Calculated properties

SevenNet-l3i5 (machine-learned potential) gives Mg6CuGa2 in P-62m, No. 189 a Hill shear modulus of 13.44 GPa, a Young's modulus (Voigt–Reuss–Hill average) of 36.82 GPa, a stiffness matrix element C11 of 75.31 GPa, a stiffness matrix element C12 of 41.37 GPa, a stiffness matrix element C13 of 41.31 GPa and a stiffness matrix element C33 of 45.83 GPa.
DFT-HSE06 predicts that Gd2CuO4 in I4/mmm, No. 139 (-2.4% strain along the [100] axis, no transverse cell relaxation) has a total magnetic moment per atom of 2.0 μB/atom.